Calculated properties

Crystal & Symmetry & System & Functional & Debye temperature derived from elastic moduli [K] \\
\hline
La2S2HF & P-6m2 & using the La2Se2HF cell parameters & PBEsol & 336.9 \\